DFT results

At the r²SCAN+rVV10 + harmonic transition-state theory on rescaled r²SCAN geometries and vibrations level, migration of the N interstitial in IrSi (iridium monosilicide) (space group #62) (along the [010] axis of most rapid transport, exposed to NH3 and H2 at 1 bar each, treated as a dilute solid solution with no compound precipitation) (remark: not checked against measurements; reaching this path from the most stable site may cost more) shows a common logarithm of the permeability coefficient in atoms per metre per second at 100 °C of -24.9, a common logarithm of the permeability coefficient in atoms per metre per second at 400 °C of -3.4 and a common logarithm of the permeability coefficient in atoms per metre per second at 800 °C of 6.7. According to HSE06, a vacant Si site adjacent to Si-site Mg in 4H-carborundum (4H polytype, charge state +1, S = 3/2, both on quasi-cubic Si sites, approximately C1 symmetry) (remark: such values missed their lab check; a state with opposed spins is lower; the ground state is unsure; not corrected for spin contamination; values under 150 MHz may be the supercell's) has an axial ZFS DSS from the spin-spin interaction alone of -1025 MHz and an unsigned ZFS E value (electron spin dipolar term only) of 67 MHz. At the transition-state theory on rev-vdW-DF2//r²SCAN+rVV10 level, WF6 adsorbed on non-crystalline SiO2 with 4.1 surface OH groups per square nanometer (A = 1.45 nm², P = 10 Pa) (remark: not checked against measurements; one patch of a glass that a learned potential made; the slab has a lower form) shows a common logarithm of the fraction of sites occupied by the intact molecule at equilibrium at 250 °C, disregarding reactions of -8.4. According to harmonic transition-state theory on rev-vdW-DF2, the reaction C2* → 2 C* on Si-terminated ZrSi2(021) (axes c < a < b) (remark: this method missed its lab check on barriers; a much lower path may exist) has a log10 of the forward rate coefficient in s⁻¹ at 200 °C of -9.3, a log10 of the forward rate coefficient in s⁻¹ at 300 °C of -5.5, a log10 of the forward rate coefficient in s⁻¹ at 400 °C of -2.7 and a 300 °C reverse rate constant per site at unit coverages, log10(k/s⁻¹) of -10.4. According to HSE06, the arsenic dangling bond (backed by two gallium atoms and one indium atom) with added fluorine near the interface of In0.5Ga0.5As(110) with Al2O3 (0.6 Å into In0.5Ga0.5As from interface 1 (top (110) face of In0.5Ga0.5As, in contact with Al2O3)) (remark: one site in one model; the passivant doesn't stay bonded at the defect; the defect moves or rebonds away from this site; this method missed its lab check) has an A_iso(75As) of the atom with the highest spin population, q = -1 of 39.7 MHz. According to r²SCAN+rVV10//rev-vdW-DF2, IrF adsorbed on Ir(211) with an F precoverage of 5.5 nm⁻² (slab area 1.09 × 10⁻¹⁴ cm² per cell) (remark: the same calculation in rev-vdW-DF2 missed its lab check on clean surfaces) has a formation energy relative to Ir(s), HF(g) and H2(g) of 0.46 eV and an adsorption energy difference from the bare surface (positive if weaker) of 0.81 eV. At the PBEsol level, the Cl-decorated (11-22)[1-100] symmetric tilt grain boundary in hcp Ru (GB solute coverage = 1.06 atoms nm⁻²) (remark: the same calculation in r2SCAN missed its lab check) shows a strongest-binding-site segregation energy, relative to the most stable site in bulk Ru (negative if bound) of -0.88 eV. At the PBEsol level, antipolar orthorhombic (Pbca) ZrO2 with Gd on 6.25% of the cation sites and compensating vacancies on 1.56% of the O sites (clamped to the polar phase's (111) plane at -1% biaxial strain, in its own lowest orientation, one quasi-random Zr30Gd2O63 cell) (remark: not checked against measurements) shows a min(apc, bpc, cpc) of 5.030 Å, an intermediate pseudocubic lattice constant of 5.089 Å and a longest pseudocubic lattice parameter of 5.242 Å. According to r2SCAN, the Σ7(321)[-111] symmetric tilt GB of CsCl-type RuAl with Si replacing Al (GB solute coverage = 3.0 atoms nm⁻²) has a closest Si-Ru approach of 2.35 Å, a closest Si-Al approach of 2.72 Å, a Bader partial charge on the Si solute of 0.75 e and a change in grain boundary normal expansion with respect to the clean boundary of -0.05 Å. According to PBEsol, (Al, Ta):Hf0.5Zr0.5O2, antipolar orthorhombic Pbca, Al/(all cations) = 3.12%, Ta/(all cations) = 3.12% (no applied stress, one SQS realization with cell contents Hf15Zr15AlTaO64) (remark: not checked against measurements) has a ΔE relative to the polar Pca2_1 phase of -8.9 meV per formula unit. At the transition-state theory on rev-vdW-DF2//r²SCAN+rVV10 level, (2,4-dimethylpentadienyl)(ethylcyclopentadienyl)ruthenium adsorbed on a full inhibitor layer of butanethiol (bound by BuSH → C4H9S* + ½ H2; 5.6 per nm²), less one molecule per cell, on clean (100)-oriented TiN surface (A = 1.78 nm², P = 10 Pa) (remark: not checked against measurements; its electronic state is in doubt; the reference layer relaxed to a lower form; with estimated vibrations) shows a common logarithm of the fraction of sites occupied by the intact molecule at equilibrium at 250 °C, disregarding reactions of -10.9. According to LAK + defect scattering theory, the O interstitial in Al3Sc (scandium trialuminide) (space group #221) (remark: not checked against measurements) has a residual resistivity per atomic percent in the dilute limit of 15.6 μΩ cm per at.%. According to r²SCAN+rVV10//rev-vdW-DF2, the reaction Ta(N(CH3)2)5(g) + 4 SiH3Cl(g) → TaSi2(s) + 2 SiH2Cl2(g) + 5 CH3NCH2(g) + 13/2 H2(g) (remark: this method missed its lab check, putting depositions too far uphill) has an electronic reaction energy ΔEr of 5.84 eV, a reaction free energy at 200 °C with each gas at 1 bar of -0.76 eV, a reaction free energy at 300 °C with each gas at 1 bar of -1.93 eV and a reaction free energy at 400 °C with each gas at 1 bar of -3.11 eV. According to r²SCAN+rVV10, an adsorbed Cu monomer on Mo(110) with a quarter monolayer of Cu alloyed into the top layer (remark: not checked against measurements; a lower route may have been missed; the added element's arrangement is assumed) has an activation barrier for atomic exchange between the adatom and the surface layer of 1.027 eV. According to PBEsol on HSE06 geometries, Zn on Si's site in Si2N2O (space group Cmc21) (charge 0, spin 1, about C1 symmetry, nucleus: Si with 1 O at 1.61 Å and 3 N at 1.71 to 1.74 Å, 1.74 Å from the atom with the most spin) has a N↑ − N↓ in the atom's Voronoi cell of 0.004 electrons. According to HSE06 ΔSCF on r²SCAN geometries, the nearest metal to an H on metal at an O vacancy holding one H (charge -1; with two electrons trapped on metals) in amorphous multicomponent oxide with In, Ga and Zn cations in a mole ratio of 1:2:1 (remark: not checked against measurements; a learned potential made the glass; without the cell's charged background, about 0.2 eV higher per unit of positive charge; some sites may ionize in a larger cell; some sites aren't minima in HSE06; some sites include a lasting rearrangement of the glass; most sites are probably less stable than at charge +1) has a Ga 2p BE shift vs. the defect-free film's Ga mean (average of 8 Ga sites) of -0.34 eV, a lowest shift in Ga 2p core-electron binding energy (ΔCEBE) among 8 gallium sites, measured from the gallium mean in the defect-free film of -0.68 eV and a ΔBE(Ga 2p) relative to the Ga mean in the defect-free film (max of 8 Ga sites) of -0.13 eV.